DFT results

DFT (r2SCAN) run on Ti in P63/mmc, O trapped at a vacancy, O next to 5 Ti (remark: not checked against measurements; a site further from the vacancy may bind it more) finished: binding energy of interstitial O to the vacancy (positive if they attract, without zero-point energy) = -0.03 eV, binding energy of interstitial O to the vacancy (positive if they attract, with zero-point energy) = -0.02 eV